DFT results

| Crystal | Symmetry | Functional | Local spin moment on Re [μB] |
|---|---|---|---|
| Cd₂O₇Re₂ | #227 | DFT (LDA) | 0.07 |